First-principles data

r2SCAN+rVV10 run on ordered Hf0.75Ti0.25O2 (#121), (112)-oriented surface finished: surface energy γ = 1.68 J/m2
DFT (r2SCAN) run on La6MoO12 (#148), (41-50)-oriented surface (remark: perhaps lowered by a distortion) finished: surface energy γ = 0.85 J/m2
r2SCAN+U run on angelellite (Fe4O3(AsO4)2) (P-1), (001) surface finished: surface energy γ = 0.86 J/m2
DFT (r2SCAN) run on CdAlAsS (R3m), (01-18) surface finished: surface energy γ = 0.69 J/m2